According to r2SCAN, LuTaO4 (P21) has a theoretical density of 10.04 g/cm³ and a cohesion energy of 7.41 eV/atom. Experiment gives LuTaO4 (phase not stated) a density of 9.75 g/cm³. According to r2SCAN+rVV10, Sn2TeSe3 (P-3m1) has a theoretical density of 5.94 g/cm³, an energy relative to the most stable decomposition products of 27 meV/atom and a cohesion energy of 3.28 eV/atom. According to r2SCAN+rVV10, Hf4TiSi3O16 (Cm) has a theoretical density of 6.90 g/cm³ and a cohesion energy of 7.32 eV/atom. According to r2SCAN, zircon-type ScVO4 has a theoretical density of 3.78 g/cm³, an energy relative to the most stable decomposition products of -55 meV/atom and a cohesion energy of 6.48 eV/atom. In the lab, it shows a density of 3600 kg/m³.